Computed values

With HSE06, we obtain for the (110) surface of Zr4Ru (space group I4/m) (11.0 Å film) a calculated VBM–CBM gap of 0.00 eV.
Calculations on a free-standing 2D crystal of trigonal VTaCSe2 (space group P3m1) (2 layers) with LDA yield a DOS within ~0.2 eV of E_F of 0.225 states/eV per atom.
With PBEsol, we obtain for a Zn_Pt center (next to 4 Mn and 8 Pt) in tetragonal YMnPt6 (space group P4/mmm) (1 in 24) a DOS within ~0.4 eV of E_F of 0.695 states/eV per atom, a spin polarisation near the Fermi level of 20.53 % and a maximum site-projected spin moment of 3.814 μ_B.
With TASK, we obtain for the (11-20) surface of trigonal Ta2VO6 (space group P-31m) (10.3 Å film) a magnetic moment of 0.33 μB/atom.
Calculations on monoclinic Hf4Ti2Si3Ge (space group Cm) with MACE-MPA-0 (machine-learned potential) yield a shear sound speed (polycrystalline) of 2.807 km/s and a Debye characteristic temperature from elastic data of 358.4 K.
Calculations on an As_O center (site 1 of 2) in six-layer hexagonal BaRuO3 (1 in 18) with r²SCAN yield a unit cell dimension a of 5.770 angstrom, a lattice parameter c of 14.34 angstrom, an average distance from the impurity site to the 2 nearest atoms of 2.330 angstrom and a change in cell volume per atom of 4.186 %.
Calculations on the (101) surface of Cr2Fe5 (space group I4/mmm) (8.4 Å film) with r²SCAN (remark: doubtful) yield a ⟨d_NN⟩ of 2.427 angstrom, a slab thickness d between the centres of the outermost atoms of 7.976 angstrom and a smallest interatomic separation of 2.298 angstrom.
Calculations on the (11-20) surface of trigonal K2PbSnAs2 (space group P3m1) (6.3 Å film) with HSE06 yield a calculated VBM–CBM gap of 0.94 eV.
Calculations on a Cu_Mn center in tetragonal Zr2VMnGe2 (space group P-4m2) (1 in 4) with PBEsol (remark: doubtful) yield a DOS within ~0.4 eV of E_F of 0.681 states/eV per atom, a spin polarisation near the Fermi level of 1.42 %, a M_tot per cell of 2.018 μ_B and a maximum site-projected spin moment of 1.728 μ_B.
Calculations on orthorhombic Ba3LaRuZnO8 (space group Amm2) with PBEsol yield a maximum site-projected spin moment of 1.410 μ_B and a directional harmonic mean hole mass ⟨1/m_h*⟩⁻¹ of 3.288 mₑ.
With r²SCAN, we obtain for a (11-20) film of MgYPt4Al2 (about 9 Å thick (on the ordered crystal's own axes), with Cd for the outermost Mg) a work function φ of 4.37 eV.
Calculations on the (010) surface of monoclinic Sc4CN (space group C2/m) (6.5 Å film) with r²SCAN+D3(BJ) yield a work function φ of 3.07 eV.
Calculations on an In_Ge center in rhombohedral CaB2GeO6 (space group R-3) (1 in 4) with r²SCAN+rVV10 yield a M_tot per cell of 1 μ_B and a maximum site-projected spin moment of 0.068 μ_B.
With HSE06, we obtain for a Sn_V center in inverse trirutile WV2O6 (1 in 8) (remark: doubtful: it includes the strain energy of another functional's geometry) a substitutional energy of 4.04 eV.
With r²SCAN+rVV10, we obtain for Ir substituting for Ru in Ru2CoNi2Al5 (space group P4/mmm) (1 in 8) a DOS within ~0.4 eV of E_F of 0.391 states/eV per atom, a spin polarisation near the Fermi level of 7.95 %, a M_tot per cell of 2.081 μ_B and a maximum site-projected spin moment of 0.732 μ_B.
With PBEsol, we obtain for a v_Co^{0} center (site 1 of 2) in tetragonal IrCo2Ni (space group I-4m2) (32-atom cell) a DOS within ~0.4 eV of E_F of 1.455 states/eV per atom, a spin polarisation near the Fermi level of -17.15 %, a M_tot per cell of 30.91 μ_B and a maximum site-projected spin moment of 1.614 μ_B.